DFT results

[r²SCAN+U] Ca2MnTiO6 in P21/c: Ca-projected mean phonon frequency = 211 cm-1, Mn-projected mean phonon frequency = 341 cm-1, Ti-projected mean phonon frequency = 307 cm-1, O-projected mean phonon frequency = 426 cm-1
[r²SCAN+rVV10] Cd2SnAs4 in #62: Cd-projected mean phonon frequency = 92 cm-1, Sn-projected mean phonon frequency = 134 cm-1, As-projected mean phonon frequency = 164 cm-1
[r2SCAN meta-GGA] BaCa2RhO5 in #71: Ba-projected mean phonon frequency = 97 cm-1, Ca-projected mean phonon frequency = 226 cm-1, Rh-projected mean phonon frequency = 264 cm-1, O-projected mean phonon frequency = 374 cm-1
[r2SCAN meta-GGA] Mg3Nb2O8 in #64: Mg-projected mean phonon frequency = 317 cm-1, Nb-projected mean phonon frequency = 275 cm-1, O-projected mean phonon frequency = 451 cm-1
[r2SCAN meta-GGA] CaSc3(BO3)4 in R32: arithmetic mean of the phonon frequencies = 494 cm-1, Debye temperature Θ_D based on the mean phonon frequency ⟨ω⟩ = 948 K, largest phonon band gap = 214 cm-1, zero-point energy correction = 91.9 meV per atom, specific isochoric heat capacity c_v at T = 298 K = 0.801 J/(g K)
[r2SCAN meta-GGA] Y4Ti3GeO14 in #166: Y-projected mean phonon frequency = 161 cm-1, Ti-projected mean phonon frequency = 288 cm-1, Ge-projected mean phonon frequency = 270 cm-1, O-projected mean phonon frequency = 434 cm-1
[r2SCAN meta-GGA] tantala in #63: Ta-projected mean phonon frequency = 183 cm-1, O-projected mean phonon frequency = 469 cm-1
[r2SCAN meta-GGA] SrHfF6 in #14: Sr-projected mean phonon frequency = 138 cm-1, Hf-projected mean phonon frequency = 168 cm-1, F-projected mean phonon frequency = 288 cm-1
[r²SCAN+U] MnGaNbO6 in P42nm: Mn-projected mean phonon frequency = 334 cm-1, Ga-projected mean phonon frequency = 217 cm-1, Nb-projected mean phonon frequency = 227 cm-1, O-projected mean phonon frequency = 463 cm-1
[r²SCAN+rVV10] FrLiPo in P4/nmm: Fr-projected mean phonon frequency = 42 cm-1, Li-projected mean phonon frequency = 246 cm-1, Po-projected mean phonon frequency = 57 cm-1
[r2SCAN meta-GGA] TiTa2C3 in Immm: Ti-projected mean phonon frequency = 263 cm-1, Ta-projected mean phonon frequency = 149 cm-1, C-projected mean phonon frequency = 605 cm-1
[r2SCAN meta-GGA] double perovskite Sr2YSbO6: Sr-projected mean phonon frequency = 129 cm-1, Y-projected mean phonon frequency = 211 cm-1, Sb-projected mean phonon frequency = 249 cm-1, O-projected mean phonon frequency = 401 cm-1